Simulation summary

Q: What does HSE06 hybrid DFT give for a neutral vacancy on the Cd sublattice (VCd) (site 1 of 2) in orthorhombic ordered Mg0.375Cd0.375Zn0.25O (Amm2) (supercell size: 32 atoms)?
A: The calculated largest gap near E_F is 1.583 eV, the calculated E_gap (HOMO-LUMO) is 0.000 eV and the maximum local spin moment is 0.320 Bohr magnetons.

Q: What does r2SCAN meta-GGA give for rhombohedral Mn3WO6 (R3)?
A: The calculated largest gap near E_F is 1.532 eV and the calculated E_gap (HOMO-LUMO) is 1.532 eV.

Task: estimate the HSE12s result for monoclinic Sr8Ta4PN11 (C2).
Answer: calculated largest gap near E_F 3.002 eV and calculated E_gap (HOMO-LUMO) 3.002 eV

Q: What does SOGGA11-X give for Si on the Ge site (SiGe) (site 1 of 2) in monoclinic Al2Ge2O7 (P21/m) (substituted fraction x = 1/8)?
A: The calculated largest gap near E_F is 7.292 eV and the calculated E_gap (HOMO-LUMO) is 7.292 eV.

Task: estimate the r2SCAN meta-GGA result for Ni on the Ge site (NiGe) in trigonal GST-147 (substituted fraction x = 1/4).
Answer: calculated largest gap near E_F 0.209 eV and calculated E_gap (HOMO-LUMO) 0.209 eV
In experiments on GeSb4Te7 (amorphous), the optical gap is 0.5 eV (film, optical transmission).

Task: estimate the r2SCAN meta-GGA result for La substituting for Sr in Sr2ZrMnO6 (Fm-3m) (1 in 8) (remark: not the ground state; doubtful: the run may have ended in a false, metastable or unconverged electronic or spin state).
Answer: calculated largest gap near E_F 2.394 eV

Q: What does HSE03 give for W on the Nb site (WNb) in monoclinic bismuth niobate (BiNbO4) (C2/c) (substituted fraction x = 1/4)?
A: The calculated largest gap near E_F is 1.917 eV, the calculated E_gap (HOMO-LUMO) is 1.007 eV, the M_tot per cell is 1 Bohr magnetons and the maximum local spin moment is 0.743 Bohr magnetons.
When undoped BiNbO4 (phase not stated) is measured, the band gap is 2.6 eV.

Q: What does HSE06 hybrid DFT give for Te on the As site (TeAs) in monoclinic AlB3P3As (Pm) (substituted fraction x = 1/8)?
A: The calculated largest gap near E_F is 0.821 eV and the calculated E_gap (HOMO-LUMO) is 0.000 eV.

Q: What does DD-RSH-CAM give for NaLi2BiBr6 (R3)?
A: The calculated largest gap near E_F is 5.288 eV and the calculated E_gap (HOMO-LUMO) is 5.288 eV.

Task: estimate the HISS result for a neutral vacancy on the Cd sublattice (VCd) (next to 2 S and 2 Te) in tetragonal ordered CdS0.75Te0.25 (P-4m2) (supercell size: 32 atoms) (remark: doubtful: the moment doesn't fit the electron count, so bands are partly filled on this k-mesh).
Answer: calculated largest gap near E_F 1.509 eV, calculated E_gap (HOMO-LUMO) 0.000 eV, M_tot per cell 1 Bohr magnetons and maximum local spin moment 0.270 Bohr magnetons

Q: What does r2SCAN meta-GGA give for a neutral vacancy on the Bi sublattice (VBi) in monoclinic BiGaO3 (Cm) (supercell size: 30 atoms)?
A: The calculated largest gap near E_F is 2.697 eV and the calculated E_gap (HOMO-LUMO) is 0.361 eV.

Q: What does HSE06 hybrid DFT give for SrSnF6 (P312)?
A: The calculated largest gap near E_F is 8.036 eV and the calculated E_gap (HOMO-LUMO) is 8.036 eV.

Q: What does HSE06 hybrid DFT give for Hg on the In site (HgIn) (site 1 of 5) in monoclinic In5AlP5As (Pm) (substituted fraction x = 1/20)?
A: The calculated largest gap near E_F is 1.375 eV and the calculated E_gap (HOMO-LUMO) is 0.000 eV.

Task: estimate the r2SCANh result for La on the Zr site (LaZr) in monoclinic Sr2ZrPbO6 (P21/c) (substituted fraction x = 1/4).
Answer: calculated largest gap near E_F 3.097 eV, calculated E_gap (HOMO-LUMO) 0.000 eV, M_tot per cell 1 Bohr magnetons and maximum local spin moment 0.145 Bohr magnetons

Task: estimate the Hartree-Fock result for B substituting for Si in La2SiO5 (P21/c) (1 in 4) (remark: doubtful).
Answer: calculated largest gap near E_F 12.48 eV
When La2SiO5 (P21/c) is measured, the optical gap is 4.94 eV (undoped, indirect Tauc plot, diffuse reflectance).

Task: estimate the GGA-PBEsol result for Cl on the O site (ClO) (site 11 of 14) in triclinic lanthanum disilicate (La2Si2O7) (P1) (substituted fraction x = 1/28).
Answer: calculated largest gap near E_F 4.210 eV and calculated E_gap (HOMO-LUMO) 0.000 eV